At the r2SCAN meta-GGA level, a single zinc impurity atom in Mo3Si4 in I4/mmm shows an E_sol(Zn) of 0.62 eV, an enthalpy of solution of Zn at saturation of 0.62 eV and a change in supercell volume due to one Zn atom of 1.3 Å³.
According to r2SCAN meta-GGA, a dilute Zn solute in rock-salt ZrN in Fm-3m has an E_sol(Zn) of 1.01 eV, an enthalpy of solution of Zn at saturation of 1.01 eV and a change in supercell volume due to one Zn atom of -2.5 Å³.
At the r2SCAN meta-GGA level, a single zinc impurity atom in iron monosilicide in Pm-3m shows an E_sol(Zn) of -0.01 eV, an enthalpy of solution of Zn at saturation of -0.01 eV and a change in supercell volume due to one Zn atom of 1.4 Å³.
According to GGA-PBEsol, a single zinc impurity atom in HfTa5Mo6 in Immm has an E_sol(Zn) of 0.17 eV, an enthalpy of solution of Zn at saturation of 0.70 eV and a change in supercell volume due to one Zn atom of -0.4 Å³.
According to r2SCAN meta-GGA, a single zinc impurity atom in ZrTa2N in P4/nmm has an E_sol(Zn) of 0.55 eV, an enthalpy of solution of Zn at saturation of 0.90 eV and a change in supercell volume due to one Zn atom of -3.6 Å³.
According to r2SCAN meta-GGA, a single zinc impurity atom in FeCo10B3 in Fm-3m has an E_sol(Zn) of 0.14 eV, an enthalpy of solution of Zn at saturation of 0.25 eV and a change in supercell volume due to one Zn atom of 1.3 Å³.
According to r2SCAN meta-GGA, a single zinc impurity atom in Mo4N3 in Imm2 has an E_sol(Zn) of 0.99 eV, an enthalpy of solution of Zn at saturation of 1.16 eV and a change in supercell volume due to one Zn atom of -0.3 Å³.
According to r2SCAN meta-GGA, a single zinc impurity atom in FeCo3B4 in Pm has an E_sol(Zn) of 0.93 eV, an enthalpy of solution of Zn at saturation of 0.93 eV and a change in supercell volume due to one Zn atom of 2.1 Å³.